rev-vdW-DF2//r2SCAN+rVV10 gives the reaction Al(dmae)* + F* + Hdmae(g) → Al(dmae)2* + HF(g) (dmae = 2-dimethylaminoethoxide) at a top Al atom (originally bonded to 3 O and 3 F) on fluorinated alpha-Al2O3(0001), 15.3 F/nm² (1.37 nm² surface cell) (remark: not checked against measurements; a state may be metastable) a reaction energy of the ligand's uptake of 0.52 eV.
transition-state theory on r2SCAN+rVV10 (no better than guessing on published processes) gives the initial uptake of bis(ethylcyclopentadienyl)ruthenium after the inhibitor thiophene (100 Pa; a layer with a one-molecule gap in each cell wherever it stays) on TiN(100) (bare) vs. a-Si3N4 (NH2: 4.3 nm⁻², NH: 4.3 nm⁻²) (10 Pa precursor partial pressure) (remark: this method missed its lab check on sticking probabilities; first steps on ideal surfaces, not a film's selectivity; one patch of a glass that a learned potential made; the limits are for a further step that takes 1 s or no time; the slab has a lower form; this approach missed its lab check on selectivity) a lower limit of log10 of the uptake rate on TiN(100) over that on Si3N4 (150 °C) of 16.6, a lower limit of log10 of the uptake rate on TiN(100) over that on Si3N4 (250 °C) of 13.5, a upper limit of log10 of the uptake rate on TiN(100) over that on Si3N4 (150 °C) of 21.8 and a upper limit of log10 of the uptake rate on TiN(100) over that on Si3N4 (250 °C) of 17.7.